{"formula": "Sr2Gd5Sb3Te4", "sg": "I4/mmm", "xc": "DFT (r2SCAN)", "site magnetic moment (max.) [μ_B]": 7.10, "Js [T]": 0.00, "magnitude of the spin polarization at the Fermi level [%]": 0.00, "ferromagnetic stabilization energy relative to the lowest competing magnetic order [meV per magnetic atom]": -20.7}
{"formula": "Y2RuIr", "sg": "Fm-3m", "xc": "DFT (r2SCAN)", "net magnetization [μB per atom]": 0.00}
{"formula": "ordered Ge0.0625Si0.9375C", "sg": "Pm", "xc": "r2SCAN+rVV10", "elastic shear modulus [GPa]": 199, "Young's modulus [GPa]": 461}
{"formula": "CuBe2AlO4(11-20) surface", "sg": "P-3m1", "xc": "r2SCAN+U", "E_surf [J/m2]": 1.51}
{"formula": "La3AlO6", "sg": "Cmc21", "xc": "hybrid DFT (HSE06)", "calculated direct band gap [eV]": 5.87}
{"formula": "NiBe", "sg": "Pm-3m", "xc": "DFT (r2SCAN)", "enthalpy of formation [eV per atom]": -0.46}
{"formula": "YUO4", "sg": "Fddd", "xc": "DFT (r2SCAN)", "bulk elastic modulus [GPa]": 175}
{"formula": "τ-boride Co21Al2B6", "xc": "DFT (r2SCAN)", "enthalpy of formation [eV per atom]": -0.16}
{"formula": "Ag4Mg8Ga3SbSe16", "sg": "P-4m2", "xc": "HSEsol", "calculated energy band gap [eV]": 1.19}
{"formula": "TeSe5", "sg": "C2", "case": "H_i center", "xc": "the study of a defect (r2SCAN+rVV10, against HSE06's band edges)", "E_f(defect) at EF = (EV + EC)/2 for the most favorable chemical potentials [eV]": 1.60}
{"formula": "Ta3Co2Ga2", "sg": "I4/mmm", "xc": "DFT (r2SCAN)", "enthalpy of formation [eV per atom]": -0.08}
{"formula": "ScNbN2(10-10) surface", "sg": "P63/mmc", "xc": "DFT-PBEsol", "E_surf [J/m2]": 2.50}